Computed values

Q: What does DFT (PBEsol) give for neutral antisite S on the W sublattice (S_W) in K3WS4 in I-43m, #217 (32 atoms per supercell)?
A: The near-Fermi-level density of states (DOS, window half-width ≈ 0.4 eV) is 0.394 states/eV per atom.

Task: estimate the DFT (r2SCAN) result for BaAu12 in C2/m, #12.
Answer: lattice parameter a 11.05 Å, length of lattice vector b 9.482 Å and c-axis length 5.715 Å

Task: estimate the DFT (r2SCAN) result for Pb substituting for V in α-V2O5 in Pmmn (1 in 8).
Answer: net spin magnetic moment per cell 1 μ_B and largest on-site spin moment 0.882 μ_B

Q: What does DFT (LDA) give for FeCoGaSi in F-43m, #216?
A: The computed bandgap is 0.00 eV.